gas-phase dissociative ionization e⁻ + TeCl(NEt2) → TeCl⁺ + NEt2 + 2 e⁻ / ωB97M-V//ωB97X-D3(BJ) (remark: not checked against measurements) / thermochemical onset at 0 K 10.79 eV
gas-phase ion-pair formation e⁻ + As(NH2)(NHtBu)2 → As(NHtBu)2⁺ + NH2⁻ + e⁻ / r2SCAN-D4//ωB97X-D3(BJ) (remark: not checked against measurements) / thermochemical onset at 0 K 7.73 eV
the gas-phase dissociative ionization e⁻ + Cu(nacnac)(SMe2) → Cu(SMe2)⁺ + nacnac + 2 e⁻, nacnac: N,N'-dimethyl-2,4-pentanediiminato / ωB97M-V//ωB97X-D3(BJ) (remark: not checked against measurements) / thermochemical onset at 0 K 9.49 eV
gas-phase dissociative electron attachment e⁻ + Mo(EtCp)H2 → Mo(EtCp)H + H⁻ / CCSD(T)//ωB97X-D3(BJ) (remark: not checked against measurements; a ground state's spin is unsure) / thermochemical onset at 0 K 2.04 eV
the gas-phase ion-pair formation e⁻ + SiF(NMe2) → SiF⁻ + NMe2⁺ (rearranged) + e⁻ / ωB97M-V//ωB97X-D3(BJ) (remark: not checked against measurements) / thermochemical onset at 0 K 9.22 eV
gas-phase electron-impact dissociative ionization e + C₂F₅CH₂OH → CF₃CF₂CHOH⁺ + H + 2e, parent molecule: 2,2,3,3,3-pentafluoro-1-propanol / CCSD(T)//ωB97X-D3(BJ) / thermochemical onset at 0 K 12.21 eV
gas-phase dissociative ionization e⁻ + Ti(OMe)4(AsH3) → Ti(OMe)3(AsH3) + OCH3⁺ (rearranged) + 2 e⁻ / r2SCAN-D4//ωB97X-D3(BJ) (remark: not checked against measurements) / thermochemical onset at 0 K 11.63 eV
gas-phase dissociative ionization e⁻ + CoH(chd) → Co(chd)⁺ + H + 2 e⁻, chd: 1,3-cyclohexadiene / CCSD(T)//ωB97X-D3(BJ) (remark: not checked against measurements; spin-contaminated) / thermochemical onset at 0 K 8.93 eV
dissociative (e,2e) ionization of gas-phase ZrCl₄(CO) to CO⁺ and neutral ZrCl₄ / CCSD(T)//ωB97X-D3(BJ) (remark: not checked against measurements) / thermochemical onset at 0 K 14.22 eV
gas-phase dissociative ionization e⁻ + AsH(NEt2)2 → AsH(NEt2)⁺ + NEt2 + 2 e⁻ / PBE0-D3(BJ)//ωB97X-D3(BJ) (remark: not checked against measurements) / thermochemical onset at 0 K 8.71 eV
the gas-phase dissociative electron attachment e⁻ + SiCpH3 → SiCpH2⁻ + H / CCSD(T)//ωB97X-D3(BJ) (remark: not checked against measurements) / thermochemical onset at 0 K 2.29 eV
the gas-phase dissociative electron attachment e⁻ + VCl3(NHtBu) → VCl2(NHtBu)⁻ (rearranged) + Cl / ωB97M-V//ωB97X-D3(BJ) (remark: not checked against measurements) / thermochemical onset at 0 K 1.18 eV
gas-phase ion-pair formation e⁻ + Ni(CO)2(NCMe) → Ni(CO)(NCMe)⁻ (rearranged) + CO⁺ + e⁻, NCMe: acetonitrile / ωB97M-V//ωB97X-D3(BJ) (remark: not checked against measurements; the double hybrid and the other functionals disagree) / thermochemical onset at 0 K 14.95 eV
gas-phase ion-pair formation e⁻ + PH2(hmds) → PH2⁻ + hmds⁺ (rearranged) + e⁻, hmds: bis(trimethylsilyl)amido / PBE0-D3(BJ)//ωB97X-D3(BJ) (remark: not checked against measurements) / thermochemical onset at 0 K 7.76 eV
the gas-phase dissociative electron attachment e⁻ + WF5(SH) → WF4(SH) + F⁻ / CCSD(T)//ωB97X-D3(BJ) (remark: not checked against measurements; some of this molecule's thresholds have a large triples correction) / thermochemical onset at 0 K 0.81 eV
gas-phase dissociative ionization e⁻ + Mg(NHMe)(NEtMe) → Mg(NEtMe)⁺ (rearranged) + NHMe + 2 e⁻ / ωB97M-V//ωB97X-D3(BJ) (remark: not checked against measurements) / thermochemical onset at 0 K 9.78 eV
gas-phase ion-pair formation e⁻ + Ru(acac)2(cod) → Ru(acac)(cod)⁺ + acac⁻ + e⁻, acac: acetylacetonato, cod: 1,5-cyclooctadiene / PBE0-D3(BJ)//ωB97X-D3(BJ) (remark: not checked against measurements) / thermochemical onset at 0 K 6.43 eV
the gas-phase dissociative electron attachment e⁻ + In(MeCp)Me → In(MeCp)⁻ + CH3 / CCSD(T)//ωB97X-D3(BJ) (remark: not checked against measurements) / thermochemical onset at 0 K 0.41 eV
F⁻ production by DEA to gas-phase CrOF₄ with CrOF₃ as the neutral fragment / CCSD(T)//ωB97X-D3(BJ) (remark: not checked against measurements; some of this molecule's thresholds have a large triples correction) / thermochemical onset at 0 K -1.49 eV
gas-phase dissociative ionization e⁻ + Co(acac)(CO) → Co(acac)⁺ + CO + 2 e⁻, acac: acetylacetonato / ωB97M-V//ωB97X-D3(BJ) (remark: not checked against measurements) / thermochemical onset at 0 K 8.20 eV
gas-phase ion-pair formation e⁻ + CoCp(NH3) → Co(NH3)⁺ + Cp⁻ + e⁻ / CCSD(T)//ωB97X-D3(BJ) (remark: not checked against measurements; some of this molecule's thresholds have a large triples correction) / thermochemical onset at 0 K 8.13 eV
gas-phase dissociative ionization e⁻ + LaCl2(NHtBu) → LaCl(NHtBu) + Cl⁺ + 2 e⁻ / r2SCAN-D4//ωB97X-D3(BJ) (remark: not checked against measurements) / thermochemical onset at 0 K 18.31 eV
gas-phase dissociative ionization e⁻ + Zr(SMe)4 → Zr(SMe)3 + SMe⁺ (rearranged) + 2 e⁻ / r2SCAN-D4//ωB97X-D3(BJ) (remark: not checked against measurements) / thermochemical onset at 0 K 11.55 eV
gas-phase dissociative electron attachment e⁻ + Si(allyl)Cl3 → Si(allyl)Cl2⁻ + Cl / r2SCAN-D4//ωB97X-D3(BJ) (remark: not checked against measurements) / thermochemical onset at 0 K 2.47 eV